Simulation summary

[r²SCAN] Ag2GaAlS4 [I-4]: electronic permittivity by r2SCAN = 5.71
[r²SCAN] trigonal SrMg2O3 [P-3m1, no. 164]: electronic permittivity by r2SCAN = 3.41